First-principles data

ωB97X-D3(BJ) run on gas-phase reaction between CuCl and SiF2 yielding the insertion product Cu(SiClF2) finished: net atomic charge of Cu in the product from Hirshfeld population analysis = 0.31 e, net atomic charge of Si in the product from Hirshfeld population analysis = 0.25 e
ωB97X-D3(BJ) run on gas-phase oxidative addition Cu(hfac) + SiH4 → CuH(SiH3)(hfac), hfac: hexafluoroacetylacetonate (remark: a species has a lower, rearranged form; a species is a high-lying triplet, not what would really form) finished: net atomic charge of Cu in the product from Hirshfeld population analysis = 0.50 e